According to transition-state theory on r²SCAN+rVV10 (no better than guessing on published processes), the initial uptake of dichlorobis(cyclopentadienyl)hafnium with no inhibitor on bare Cu(111) versus amorphous HfO2 with 6.7 OH per nm² (precursor at 10 Pa) (remark: this method missed its lab check on sticking probabilities; first steps on ideal surfaces, not a film's selectivity; one patch of a glass that a learned potential made; the limits are for a further step that takes 1 s or no time; this approach missed its lab check on selectivity; uptake on Cu(111) may be too high) has a lower bound on the base-10 logarithm of the uptake rate on Cu(111) relative to HfO<sub>2</sub> at 150 °C of -3.1, a lower bound on the base-10 logarithm of the uptake rate on Cu(111) relative to HfO<sub>2</sub> at 250 °C of -5.2, a lower bound on the base-10 logarithm of the uptake rate on Cu(111) relative to HfO<sub>2</sub> at 350 °C of -4.9, an upper estimate of log10 of the uptake rate on Cu(111) relative to HfO<sub>2</sub> at 150 °C of 0.0, an upper estimate of log10 of the uptake rate on Cu(111) relative to HfO<sub>2</sub> at 250 °C of 0.1 and an upper estimate of log10 of the uptake rate on Cu(111) relative to HfO<sub>2</sub> at 350 °C of 0.2.